Simulation summary

When the reaction Al(CH3)3F* → Al(CH3)3* + F* on Rh(111) is calculated with harmonic transition-state theory on rev-vdW-DF2 (remark: this method missed its lab check on barriers; a bond is so stretched that an adsorbate may be little more than its pieces; a pose with a barely broken bond is lower; only an estimate, as no saddle converged), the log10 of the rate constant of the forward reaction in s⁻¹ at 200 °C is 9.4, the log10 of the rate constant of the forward reaction in s⁻¹ at 300 °C is 9.8 and the log10 of the rate constant of the forward reaction in s⁻¹ at 400 °C is 10.1. We ran r2SCAN on diffusion of V_Al along the Σ3 (112) symmetric tilt grain boundary with a [1-10] tilt axis in CsCl-type RuAl (remark: not checked against measurements; not relaxed in its magnetic state) and found that its segregation energy relative to the same defect in bulk RuAl (negative = favourable) is -1.18 eV. We ran ωB97M-V/SMD//B3LYP-D4 with no outer waters and a literature proton hydration energy on the aqueous half-reaction [Pt(OH)2(H2O)4]²⁺ + 2 e⁻ ⇌ [Pt(OH)2(H2O)2] + 2 H2O (remark: this method missed its lab check; the method's mean absolute error on like measurements is 0.49 V) and found that its standard redox potential (vs. SHE) is 1.31 V. We ran transition-state theory on RPBE//r²SCAN+rVV10 on the ligand transfer F* + SiHCl(CH3)2 → Cl* + SiHF(CH3)2, which hands Cl to a top Al atom (originally bonded to 5 F) on amorphous AlF3 (1.39 nm² cell) (remark: r2SCAN+rVV10 missed its lab check on barriers; a higher saddle may lie on the way; one site of one small amorphous model; the barrier may be largely the molecule's release from another site) and found that its log10 r (r in s⁻¹ per free site) from the gas phase at 1 Torr, 150 °C is -11.8, its log10 r (r in s⁻¹ per free site) from the gas phase at 1 Torr, 250 °C is -9.5, its log10 r (r in s⁻¹ per free site) from the gas phase at 1 Torr, 350 °C is -7.9, its log10 of the rate constant (s⁻¹) from the adsorbed state at 150 °C is -1.1, its log10 of the rate constant (s⁻¹) from the adsorbed state at 250 °C is 1.5 and its log10 of the rate constant (s⁻¹) from the adsorbed state at 350 °C is 3.2.